First-principles data

Formula & Space group & Theory & Result \\
\hline
rhombohedral Sc$_4$MgRh$_2$Pd & R$\bar{3}$m, #166 & r²SCAN & main component V$_{zz}$ of the EFG tensor at Mg -0.35 ×10²¹ V/m²; quadrupole asymmetry parameter for magnesium 0.00; size of the Mg NMR quadrupolar coupling C$_Q$ 1.67 MHz; highest Mg NQR frequency 0.500 MHz; main component V$_{zz}$ of the EFG tensor at Rh -0.46 ×10²¹ V/m²; quadrupole asymmetry parameter for rhodium 0.00 \\
Cu2ZnO4 & I41/a & r²SCAN & main component V$_{zz}$ of the EFG tensor at Cu -19.0 ×10²¹ V/m²; quadrupole asymmetry parameter for copper 0.09; size of the Cu NMR quadrupolar coupling C$_Q$ 101 MHz; highest Cu NQR frequency 50.6 MHz; main component V$_{zz}$ of the EFG tensor at Zn -1.70 ×10²¹ V/m²; quadrupole asymmetry parameter for zinc 0.00 \\
monoclinic Pb$_2$TiF$_8$ & C2/m, #12 & r²SCAN & main component V$_{zz}$ of the EFG tensor at Pb 15.8 ×10²¹ V/m²; quadrupole asymmetry parameter for lead 0.89; main component V$_{zz}$ of the EFG tensor at Ti -4.26 ×10²¹ V/m²; quadrupole asymmetry parameter for titanium 0.04; size of the Ti NMR quadrupolar coupling C$_Q$ 25.5 MHz; highest Ti NQR frequency 5.45 MHz \\
Ni6CuZn2 & C2/m & r²SCAN & main component V$_{zz}$ of the EFG tensor at Cu -1.89 ×10²¹ V/m²; quadrupole asymmetry parameter for copper 0.45; size of the Cu NMR quadrupolar coupling C$_Q$ 10.1 MHz; highest Cu NQR frequency 5.20 MHz; main component V$_{zz}$ of the EFG tensor at Zn -0.78 ×10²¹ V/m²; quadrupole asymmetry parameter for zinc 0.05 \\
hexagonal ScZrCS & P6$_3$mc, #186 & r²SCAN & main component V$_{zz}$ of the EFG tensor at Sc 0.20 ×10²¹ V/m²; quadrupole asymmetry parameter for scandium 0.00; size of the Sc NMR quadrupolar coupling C$_Q$ 1.05 MHz; highest Sc NQR frequency 0.224 MHz; main component V$_{zz}$ of the EFG tensor at Zr 0.06 ×10²¹ V/m²; quadrupole asymmetry parameter for zirconium 0.00 \\
tetragonal BaCaAu$_5$Si$_2$ & P4/mmm, #123 & r²SCAN & main component V$_{zz}$ of the EFG tensor at Ba 1.16 ×10²¹ V/m²; quadrupole asymmetry parameter for barium 0.00; size of the Ba NMR quadrupolar coupling C$_Q$ 6.60 MHz; highest Ba NQR frequency 3.30 MHz; main component V$_{zz}$ of the EFG tensor at Ca -0.92 ×10²¹ V/m²; quadrupole asymmetry parameter for calcium 0.00 \\
orthorhombic CaY$_4$S$_6$ & Cmcm, #63 & r²SCAN & main component V$_{zz}$ of the EFG tensor at Ca 3.21 ×10²¹ V/m²; quadrupole asymmetry parameter for calcium 0.43; size of the Ca NMR quadrupolar coupling C$_Q$ 3.17 MHz; highest Ca NQR frequency 0.666 MHz \\
Sr3PtAl3Ge2 & P-62m & r²SCAN & main component V$_{zz}$ of the EFG tensor at Sr 2.02 ×10²¹ V/m²; quadrupole asymmetry parameter for strontium 0.89; size of the Sr NMR quadrupolar coupling C$_Q$ 14.9 MHz; highest Sr NQR frequency 2.32 MHz; main component V$_{zz}$ of the EFG tensor at Al -1.92 ×10²¹ V/m²; quadrupole asymmetry parameter for aluminum 0.49 \\
trigonal MgInGaF$_6$ & P312, #149 & r²SCAN & main component V$_{zz}$ of the EFG tensor at Mg 0.55 ×10²¹ V/m²; quadrupole asymmetry parameter for magnesium 0.00; size of the Mg NMR quadrupolar coupling C$_Q$ 2.65 MHz; highest Mg NQR frequency 0.796 MHz; main component V$_{zz}$ of the EFG tensor at In -2.78 ×10²¹ V/m²; quadrupole asymmetry parameter for indium 0.00 \\
triclinic Sr$_{10}$Mg$_2$Fe$_3$Mo$_5$O$_{30}$ & P$\bar{1}$, #2 & r²SCAN+U & main component V$_{zz}$ of the EFG tensor at Mg -0.62 ×10²¹ V/m²; quadrupole asymmetry parameter for magnesium 0.78; size of the Mg NMR quadrupolar coupling C$_Q$ 2.97 MHz; highest Mg NQR frequency 0.816 MHz \\
orthorhombic TaW$_2$Si$_6$ & C222, #21 & r²SCAN & main component V$_{zz}$ of the EFG tensor at Ta -9.47 ×10²¹ V/m²; quadrupole asymmetry parameter for tantalum 0.21; size of the Ta NMR quadrupolar coupling C$_Q$ 726 MHz; highest Ta NQR frequency 155 MHz; main component V$_{zz}$ of the EFG tensor at W -7.92 ×10²¹ V/m²; quadrupole asymmetry parameter for tungsten 0.42 \\
monoclinic Cs$_2$HAsO$_4$·2H$_2$O & P2$_1$/c, #14 & r²SCAN & main component V$_{zz}$ of the EFG tensor at As 10.2 ×10²¹ V/m²; quadrupole asymmetry parameter for arsenic 0.07; size of the As NMR quadrupolar coupling C$_Q$ 76.5 MHz; highest As NQR frequency 38.3 MHz \\
monoclinic ordered Sr$_3$BiAs$_{0.5}$P$_{0.5}$ & P2$_1$/c, #14 & r²SCAN+rVV10 & main component V$_{zz}$ of the EFG tensor at Bi -11.7 ×10²¹ V/m²; quadrupole asymmetry parameter for bismuth 0.21; size of the Bi NMR quadrupolar coupling C$_Q$ 120 MHz; highest Bi NQR frequency 19.9 MHz; main component V$_{zz}$ of the EFG tensor at As 3.85 ×10²¹ V/m²; quadrupole asymmetry parameter for arsenic 0.89 \\
CsPaUO6 & Imma & r²SCAN & main component V$_{zz}$ of the EFG tensor at U 7.58 ×10²¹ V/m²; quadrupole asymmetry parameter for uranium 0.15 \\
monoclinic SrPtAuSb$_2$ & P2$_1$/m, #11 & r²SCAN & main component V$_{zz}$ of the EFG tensor at Sr 1.33 ×10²¹ V/m²; quadrupole asymmetry parameter for strontium 0.53; size of the Sr NMR quadrupolar coupling C$_Q$ 9.80 MHz; highest Sr NQR frequency 1.60 MHz \\
monoclinic Na$_2$Si$_3$O$_7$ & C2/c, #15 & r²SCAN & main component V$_{zz}$ of the EFG tensor at Na 1.20 ×10²¹ V/m²; quadrupole asymmetry parameter for sodium 0.44; size of the Na NMR quadrupolar coupling C$_Q$ 3.02 MHz; highest Na NQR frequency 1.56 MHz \\
orthorhombic Mn$_2$Zn$_6$Al & Fmmm, #69 & r²SCAN & main component V$_{zz}$ of the EFG tensor at Mn 2.53 ×10²¹ V/m²; quadrupole asymmetry parameter for manganese 0.24; size of the Mn NMR quadrupolar coupling C$_Q$ 20.2 MHz; highest Mn NQR frequency 6.00 MHz; main component V$_{zz}$ of the EFG tensor at Al 1.81 ×10²¹ V/m²; quadrupole asymmetry parameter for aluminum 0.32 \\
ScNi2B2C & I4/mmm & r²SCAN & main component V$_{zz}$ of the EFG tensor at C -2.19 ×10²¹ V/m²; quadrupole asymmetry parameter for carbon 0.00 \\
Bi3InSn2Se8 & C2/m & r²SCAN+rVV10 & main component V$_{zz}$ of the EFG tensor at In 3.10 ×10²¹ V/m²; quadrupole asymmetry parameter for indium 0.40; size of the In NMR quadrupolar coupling C$_Q$ 57.8 MHz; highest In NQR frequency 9.51 MHz; main component V$_{zz}$ of the EFG tensor at Sn -15.2 ×10²¹ V/m²; quadrupole asymmetry parameter for tin 0.01 \\
Sc2CrAlC & P4/mmm & r²SCAN & main component V$_{zz}$ of the EFG tensor at C -1.17 ×10²¹ V/m²; quadrupole asymmetry parameter for carbon 0.00 \\
trigonal LaScZn$_2$In$_2$ & P3m1, #156 & r²SCAN & main component V$_{zz}$ of the EFG tensor at La -3.44 ×10²¹ V/m²; quadrupole asymmetry parameter for lanthanum 0.00; size of the La NMR quadrupolar coupling C$_Q$ 17.1 MHz; highest La NQR frequency 3.67 MHz; main component V$_{zz}$ of the EFG tensor at Sc -1.76 ×10²¹ V/m²; quadrupole asymmetry parameter for scandium 0.00 \\
tetragonal CuGaAl$_2$ & P4/mmm, #123 & r²SCAN & main component V$_{zz}$ of the EFG tensor at Cu 0.14 ×10²¹ V/m²; quadrupole asymmetry parameter for copper 0.00; size of the Cu NMR quadrupolar coupling C$_Q$ 0.726 MHz; highest Cu NQR frequency 0.363 MHz; main component V$_{zz}$ of the EFG tensor at Al 0.55 ×10²¹ V/m²; quadrupole asymmetry parameter for aluminum 0.00 \\
orthorhombic Ra(XeF$_2$)$_5$(AsF$_6$)$_2$ & Fmmm, #69 & r²SCAN & main component V$_{zz}$ of the EFG tensor at Ra -10.4 ×10²¹ V/m²; quadrupole asymmetry parameter for radium 0.55; main component V$_{zz}$ of the EFG tensor at As 2.81 ×10²¹ V/m²; quadrupole asymmetry parameter for arsenic 0.06; size of the As NMR quadrupolar coupling C$_Q$ 21.1 MHz; highest As NQR frequency 10.6 MHz \\
orthorhombic PuOCl$_2$ & Immm, #71 & r²SCAN+rVV10 & main component V$_{zz}$ of the EFG tensor at O -3.52 ×10²¹ V/m²; quadrupole asymmetry parameter for oxygen 0.83; size of the O NMR quadrupolar coupling C$_Q$ 2.18 MHz; highest O NQR frequency 0.594 MHz; main component V$_{zz}$ of the EFG tensor at Cl -6.85 ×10²¹ V/m²; quadrupole asymmetry parameter for chlorine 0.35 \\